DFT results

DD-PBE0 gives an O vacancy in amorphous In-Ga-Zn oxide (In:Ga:Zn = 1:3:6) (32 sampled sites that can trap electrons, Fermi level at the conduction band minimum) (remark: a learned potential made the glass; not checked against measurements) a site fraction with stable q = 0 of 97 % and a site fraction with stable q = +2 of 3 %. HISS predicts that V_O in amorphous In-Ga-Zn-O (In:Ga:Zn = 1:1:2 at. ratio) (32 sampled sites that can trap electrons, Fermi level at the conduction band minimum) (remark: a learned potential made the glass; not checked against measurements) has a site fraction with stable q = 0 of 91 % and a site fraction with stable q = +2 of 9 %. HISS gives an O vacancy holding two H in amorphous In-Ga-Zn oxide (In:Ga:Zn = 1:4:1) (8 sampled sites that can trap electrons, Fermi level at the conduction band minimum) (remark: a learned potential made the glass; not checked against measurements) a site fraction with stable q = 0 of 88 % and a site fraction with stable q = +2 of 12 %. DD-PBE0 gives V_O in amorphous In-Ga-Zn-O (In:Ga:Zn = 2:1:2 at. ratio) (27 sampled sites that can trap electrons, Fermi level at the conduction band minimum) (remark: a learned potential made the glass; not checked against measurements) a site fraction with stable q = 0 of 52 % and a site fraction with stable q = +2 of 48 %.